| Formula | System | Functional | Remark | Result |
|---|---|---|---|---|
| peracetic acid oxidation of the Ge–Ge bond of the Ge model cluster GeH2F–GeH3 in water | microsolvated by 3 additional H2O, c(etchant) = 1 mol/L, oxidation in multiple steps | LC-ωPBE-D3(BJ)/SMD//B3LYP-D4 | this method missed its lab check | Gibbs energy of the reactant complex relative to the separated reactants (25 °C) 22.9 kJ/mol; Gibbs energy of the intermediate relative to the separated reactants (adduct, 25 °C) 56.8 kJ/mol; Gibbs energy of the second transition state relative to the separated reactants (Ge-O forms, Ge-Ge breaks, O-O breaks and 2 H transfers, 25 °C) 147.5 kJ/mol; Gibbs energy of the product complex relative to the separated reactants (25 °C) -356.9 kJ/mol |
| the aqueous cleavage of the Si-O bond of Si(OH)2F-OSiH3 (a cluster model of SiO2) by acid hydrolysis with H3O⁺ | 4 further explicit waters, etchant at 1 mol/L, associative path | ωB97M-V/SMD//B3LYP-D4 | this method missed its lab check; probably too high, as the hydronium must stay beside the bond | Gibbs energy of the reactant complex relative to the separated reactants (25 °C) 20.2 kJ/mol; Gibbs energy of the first transition state relative to the separated reactants (Si-O forms, 25 °C) 52.4 kJ/mol; Gibbs energy of the first intermediate relative to the separated reactants (adduct, 25 °C) 44.2 kJ/mol; Gibbs energy of the second intermediate relative to the separated reactants (adduct, 25 °C) 68.3 kJ/mol; Gibbs energy of the third transition state relative to the separated reactants (H transfer, 25 °C) 71.2 kJ/mol; Gibbs energy of the third intermediate relative to the separated reactants (adduct, 25 °C) 63.4 kJ/mol |
| Ge(SiH3)2F–SiH3 + H2O (aqueous Ge–Si cleavage, SiGe cluster model) | 3 additional explicit water molecules, pure water, associative mechanism | LC-ωPBE-D3(BJ)/SMD//B3LYP-D4 | this method missed its lab check | Gibbs energy of the reactant complex relative to the separated reactants (25 °C) 13.6 kJ/mol; Gibbs energy of the second transition state relative to the separated reactants (Ge-Si breaks and 2 H transfers, 25 °C) 173.2 kJ/mol; Gibbs energy of the product complex relative to the separated reactants (25 °C) 6.1 kJ/mol |
| HF-assisted hydrolysis of the Si–N bond in the silicon nitride cluster model Si(NH2)2(OH)-NHSiH3 in aqueous solution | explicit solvation by 3 further H2O, 1 mol dm⁻³ etchant, by an associative mechanism | r2SCAN-D4/SMD//B3LYP-D4 | this method missed its lab check | Gibbs energy of the reactant complex relative to the separated reactants (25 °C) -9.7 kJ/mol; Gibbs energy of the first transition state relative to the separated reactants (Si-O forms, 25 °C) 12.6 kJ/mol; Gibbs energy of the first intermediate relative to the separated reactants (adduct, 25 °C) -7.3 kJ/mol; Gibbs energy of the second intermediate relative to the separated reactants (adduct, 25 °C) -13.7 kJ/mol; Gibbs energy of the third transition state relative to the separated reactants (2 H transfers, 25 °C) 1.7 kJ/mol; Gibbs energy of the third intermediate relative to the separated reactants (adduct, 25 °C) -38.1 kJ/mol |
| the aqueous cleavage of the Ta-N bond of TaO(OH)2-NHTaO(OH)2 (a cluster model of the oxidised surface of a nitride of Ta) by H2O2 (keeping its O-O bond) | 3 further explicit waters, etchant at 1 mol/L, a path on which the metal first binds the new group | ωB97M-V/SMD//B3LYP-D4 | this method missed its lab check; includes the metal's uptake of water; the metal may hold too few waters; forms with a further bridge, which can be much lower, were left out | Gibbs energy of the reactant complex relative to the separated reactants (25 °C) -73.5 kJ/mol; Gibbs energy of the first transition state relative to the separated reactants (Ta-O forms, 25 °C) -73.2 kJ/mol; Gibbs energy of the first intermediate relative to the separated reactants (with the bond whole and a new group other than water on the metal, 25 °C) -84.0 kJ/mol; Gibbs energy of the second transition state relative to the separated reactants (2 H transfers, 25 °C) -80.1 kJ/mol; Gibbs energy of the second intermediate relative to the separated reactants (with the bond whole and a new group other than water on the metal, 25 °C) -92.7 kJ/mol; Gibbs energy of the product complex relative to the separated reactants (25 °C) -124.2 kJ/mol |
| Si–H bond oxidation by peracetic acid (PAA) in water for the SiH2(GeH3)-H cluster model of SiGe | microsolvated by 3 additional H2O, c(etchant) = 1 mol/L, oxidation in multiple steps | r2SCAN-D4/SMD//B3LYP-D4 | this method missed its lab check | Gibbs energy of the reactant complex relative to the separated reactants (25 °C) 24.7 kJ/mol; Gibbs energy of the intermediate relative to the separated reactants (adduct, 25 °C) 75.6 kJ/mol; Gibbs energy of the second transition state relative to the separated reactants (H-O forms, Si-H breaks, O-O breaks and H transfer, 25 °C) 85.2 kJ/mol; Gibbs energy of the product complex relative to the separated reactants (25 °C) -389.3 kJ/mol |
| aqueous oxidation of the Si-H bond of Si(OSiH3)3-H (a cluster model of silicon's native oxide) by H2O2 with HF | 3 additional explicit water molecules, 1 M preassociated etchant, stepwise oxidation | r2SCAN-D4/SMD//B3LYP-D4 | this method missed its lab check | Gibbs energy of the reactant complex relative to the separated reactants (25 °C) 34.5 kJ/mol; Gibbs energy of the intermediate relative to the separated reactants (adduct, 25 °C) 71.2 kJ/mol; Gibbs energy of the second transition state relative to the separated reactants (H-O forms, Si-H breaks, O-O breaks and H transfer, 25 °C) 65.5 kJ/mol; Gibbs energy of the product complex relative to the separated reactants (25 °C) -431.2 kJ/mol |
| the aqueous cleavage of the Si-C bond of Si(OH)3-CH2SiH3 (a cluster model of SiC or SiCO) by F⁻ with NH4⁺ | 3 further explicit waters, etchant at 1 mol/L, its parts already together, associative path | ωB97M-V/C-PCM//B3LYP-D4 | this method missed its lab check | Gibbs energy of the reactant complex relative to the separated reactants (25 °C) 9.9 kJ/mol; Gibbs energy of the first transition state relative to the separated reactants (Si-F forms, 25 °C) 46.8 kJ/mol; Gibbs energy of the intermediate relative to the separated reactants (adduct, 25 °C) 33.1 kJ/mol; Gibbs energy of the second transition state relative to the separated reactants (Si-C breaks and H transfer, 25 °C) 133.9 kJ/mol; Gibbs energy of the product complex relative to the separated reactants (25 °C) -58.6 kJ/mol |
| water-induced Si–F bond rupture facilitated by NH3 in Si(OSiH3)3–F (a cluster mimicking fluorinated SiO2) under aqueous conditions | explicit solvation by 3 further H2O, 1 mol dm⁻³ etchant, by an associative mechanism | ωB97M-V/SMD//B3LYP-D4 | this method missed its lab check | Gibbs energy of the reactant complex relative to the separated reactants (25 °C) 29.4 kJ/mol; Gibbs energy of the first transition state relative to the separated reactants (Si-O forms, 25 °C) 47.7 kJ/mol; Gibbs energy of the first intermediate relative to the separated reactants (adduct, 25 °C) 38.2 kJ/mol; Gibbs energy of the second intermediate relative to the separated reactants (adduct, 25 °C) 11.2 kJ/mol; Gibbs energy of the third transition state relative to the separated reactants (Si-F breaks, 25 °C) 25.3 kJ/mol; Gibbs energy of the product complex relative to the separated reactants (25 °C) 5.9 kJ/mol |
| H2SO4-induced splitting of Ga(OH)2(H2O)-OGa(OH)2(H2O) (Ga2O3 model cluster) at its Ga–O bond under aqueous conditions | with 3 extra waters treated explicitly, 1 mol L⁻¹ preassembled etchant, metal first coordinates the incoming group | PBE0-D3(BJ)/SMD//B3LYP-D4 | this method missed its lab check; includes the metal's uptake of water; the metal may hold too few waters; forms with a further bridge, which can be much lower, were left out | Gibbs energy of the reactant complex relative to the separated reactants (25 °C) -40.5 kJ/mol; Gibbs energy of the first transition state relative to the separated reactants (Ga-O forms, 25 °C) -14.7 kJ/mol; Gibbs energy of the intermediate relative to the separated reactants (with the bond whole and a new group other than water on the metal, 25 °C) -59.2 kJ/mol; Gibbs energy of the second transition state relative to the separated reactants (Ga-O breaks, 25 °C) -3.0 kJ/mol; Gibbs energy of the product complex relative to the separated reactants (25 °C) -38.6 kJ/mol |
| HCl-mediated Si–N bond cleavage in the Si(OH)3-N(SiH3)2 cluster model of SiN_x in water | 3 extra explicit H2O, [preassociated etchant] = 1 M, direct route, no adduct | r2SCAN-D4/SMD//B3LYP-D4 | this method missed its lab check | Gibbs energy of the reactant complex relative to the separated reactants (25 °C) 12.6 kJ/mol; Gibbs energy of the transition state relative to the separated reactants (Si-Cl forms and Si-N breaks, 25 °C) 64.2 kJ/mol; Gibbs energy of the product complex relative to the separated reactants (25 °C) 20.4 kJ/mol |
| aqueous hydrolysis of the silicon model compound SiHF2-SiH3 at the Si-Si bond | 3 additional explicit water molecules, pure water, associative mechanism | PBE0-D3(BJ)/SMD//B3LYP-D4 | this method missed its lab check | Gibbs energy of the reactant complex relative to the separated reactants (25 °C) 19.5 kJ/mol; Gibbs energy of the first transition state relative to the separated reactants (Si-O forms and 2 H transfers, 25 °C) 42.1 kJ/mol; Gibbs energy of the intermediate relative to the separated reactants (adduct, 25 °C) 21.5 kJ/mol; Gibbs energy of the second transition state relative to the separated reactants (Si-Si breaks and 3 H transfers, 25 °C) 80.4 kJ/mol; Gibbs energy of the product complex relative to the separated reactants (25 °C) -91.7 kJ/mol |